We ran r²SCAN on the (102) surface plane of famatinite (Cu3SbS4) and found that its workfunction is 5.38 eV.